Relaxed structures from a DFT study of the reaction Sb (adatom) + P (top layer) → Sb (top layer) + P (adatom) (an adatom's exchange into the top layer) on clean InP(110)

They can include metastable forms and reference structures, such as a clean host or a free molecule. Learned potentials proposed many of the starting structures, and made any amorphous part.

A slab (H12In30P30Sb, net moment 1 μB), relaxed in r2SCAN+rVV10 with the first 24 atoms held:
73
Lattice="12.4857 0 0 0 11.7716 0 0 0 22.5" pbc="T T F"
H 0 1.01 6
H 4.162 1.01 6
H 8.324 1.01 6
H 0 6.896 6
H 4.162 6.896 6
H 8.324 6.896 6
H 2.081 3.589 6.261
H 6.243 3.589 6.261
H 10.405 3.589 6.261
H 2.081 9.475 6.261
H 6.243 9.475 6.261
H 10.405 9.475 6.261
In 0 0 7.429
In 4.162 0 7.429
In 8.324 0 7.429
P 2.081 4.414 7.429
P 6.243 4.414 7.429
P 10.405 4.414 7.429
In 0 5.886 7.429
In 4.162 5.886 7.429
In 8.324 5.886 7.429
P 2.081 10.3 7.429
P 6.243 10.3 7.429
P 10.405 10.3 7.429
P 4.169 1.384 9.533
P 8.323 1.375 9.548
P 12.482 1.384 9.533
In 2.082 2.85 9.452
In 6.249 2.868 9.486
In 10.4 2.864 9.483
P 4.171 7.286 9.528
P 8.323 7.275 9.533
P 12.479 7.288 9.527
In 2.083 8.744 9.474
In 6.251 8.754 9.483
In 10.396 8.753 9.482
P 2.081 4.387 11.502
P 6.262 4.336 11.593
P 10.386 4.335 11.59
In 4.19 5.828 11.591
In 12.455 5.827 11.586
In 8.325 5.854 11.625
P 6.251 10.141 11.627
P 10.4 10.14 11.628
P 2.083 10.159 11.595
In 4.183 11.619 11.553
In 8.326 11.64 11.595
In 12.467 11.618 11.552
In 2.081 2.784 13.46
P 4.175 1.368 13.567
P 12.474 1.367 13.567
P 8.324 1.372 13.66
In 6.244 2.832 13.687
In 10.403 2.83 13.684
P 0.017 7.255 13.729
P 4.143 7.256 13.731
P 8.324 7.342 13.745
In 2.079 8.808 13.798
In 6.199 8.823 13.877
In 10.447 8.821 13.879
In 4.293 5.312 15.318
In 12.366 5.312 15.32
In 8.329 5.378 15.309
In 8.326 11.313 15.415
In 0.108 11.597 15.596
In 4.058 11.59 15.591
P 2.085 4.043 15.752
P 6.303 4.034 15.98
P 10.352 4.035 15.979
P 2.081 10.041 15.995
P 6.17 10.194 16.04
P 10.482 10.198 16.04
Sb 2.086 1.766 16.985

A slab (H12In30P30Sb, net moment 1 μB), relaxed in r2SCAN+rVV10 with the first 24 atoms held:
73
Lattice="12.4857 0 0 0 11.7716 0 0 0 22.5" pbc="T T F"
H 0 1.01 6
H 4.162 1.01 6
H 8.324 1.01 6
H 0 6.896 6
H 4.162 6.896 6
H 8.324 6.896 6
H 2.081 3.589 6.261
H 6.243 3.589 6.261
H 10.405 3.589 6.261
H 2.081 9.475 6.261
H 6.243 9.475 6.261
H 10.405 9.475 6.261
In 0 0 7.429
In 4.162 0 7.429
In 8.324 0 7.429
P 2.081 4.414 7.429
P 6.243 4.414 7.429
P 10.405 4.414 7.429
In 0 5.886 7.429
In 4.162 5.886 7.429
In 8.324 5.886 7.429
P 2.081 10.3 7.429
P 6.243 10.3 7.429
P 10.405 10.3 7.429
P 4.166 1.385 9.535
P 8.324 1.375 9.547
P 12.48 1.385 9.535
In 2.081 2.853 9.459
In 6.25 2.865 9.484
In 10.397 2.866 9.484
P 4.169 7.284 9.528
P 8.324 7.278 9.531
P 12.478 7.284 9.528
In 2.081 8.745 9.476
In 6.249 8.753 9.48
In 10.398 8.753 9.481
P 2.081 4.386 11.515
P 6.268 4.332 11.594
P 10.379 4.332 11.594
In 4.197 5.817 11.585
In 12.451 5.816 11.586
In 8.323 5.865 11.628
P 6.248 10.146 11.618
P 10.399 10.146 11.618
P 2.08 10.158 11.598
In 4.18 11.624 11.561
In 8.323 11.639 11.591
In 12.466 11.624 11.561
In 2.08 2.796 13.49
P 4.171 1.371 13.578
P 12.476 1.37 13.577
P 8.323 1.358 13.657
In 6.25 2.823 13.685
In 10.396 2.823 13.686
P 4.163 7.26 13.717
P 12.484 7.26 13.717
P 8.324 7.371 13.737
In 2.081 8.785 13.788
In 6.195 8.854 13.878
In 10.452 8.855 13.879
In 4.413 5.367 15.339
In 8.323 5.398 15.278
In 12.233 5.367 15.34
In 8.323 11.318 15.437
In 0.164 11.599 15.605
In 3.997 11.598 15.605
P 6.36 4.022 15.979
P 10.286 4.022 15.98
P 2.081 9.981 15.993
P 6.147 10.222 16.045
P 10.501 10.222 16.046
Sb 2.08 3.973 16.139
P 2.079 1.506 16.799

A slab (H12In30P30Sb, net moment 1 μB), relaxed in r2SCAN+rVV10 with the first 24 atoms held:
73
Lattice="12.4857 0 0 0 11.7716 0 0 0 22.5" pbc="T T F"
H 0 1.01 6
H 4.162 1.01 6
H 8.324 1.01 6
H 0 6.896 6
H 4.162 6.896 6
H 8.324 6.896 6
H 2.081 3.589 6.261
H 6.243 3.589 6.261
H 10.405 3.589 6.261
H 2.081 9.475 6.261
H 6.243 9.475 6.261
H 10.405 9.475 6.261
In 0 0 7.429
In 4.162 0 7.429
In 8.324 0 7.429
P 2.081 4.414 7.429
P 6.243 4.414 7.429
P 10.405 4.414 7.429
In 0 5.886 7.429
In 4.162 5.886 7.429
In 8.324 5.886 7.429
P 2.081 10.3 7.429
P 6.243 10.3 7.429
P 10.405 10.3 7.429
P 4.169 1.398 9.528
P 8.324 1.392 9.53
P 12.478 1.398 9.528
In 2.081 2.859 9.475
In 6.249 2.867 9.48
In 10.399 2.867 9.48
P 4.167 7.27 9.535
P 8.324 7.262 9.546
P 12.481 7.271 9.534
In 2.081 8.739 9.458
In 6.249 8.752 9.484
In 10.398 8.752 9.484
P 2.081 10.27 11.515
P 2.081 4.271 11.598
P 6.248 4.261 11.618
P 10.4 4.261 11.618
In 4.179 5.739 11.56
In 12.468 5.739 11.559
In 8.324 5.752 11.589
P 6.268 10.219 11.593
P 10.38 10.219 11.593
In 4.196 11.703 11.586
In 12.452 11.703 11.585
In 8.325 11.751 11.626
In 2.08 8.681 13.491
P 4.171 7.256 13.577
P 12.476 7.256 13.576
P 4.163 1.375 13.716
P 12.483 1.374 13.716
P 8.324 1.485 13.735
P 8.323 7.244 13.654
In 6.251 8.71 13.684
In 10.395 8.709 13.684
In 2.08 2.9 13.791
In 6.197 2.968 13.877
In 10.451 2.969 13.878
In 4.412 11.253 15.338
In 8.324 11.284 15.277
In 12.235 11.253 15.339
In 8.326 5.434 15.433
In 0.163 5.712 15.602
In 4.003 5.705 15.599
P 2.082 4.096 15.992
P 6.151 4.333 16.045
P 10.501 4.336 16.045
P 6.361 9.909 15.978
P 10.287 9.908 15.979
Sb 2.08 9.857 16.141
P 2.082 7.39 16.792
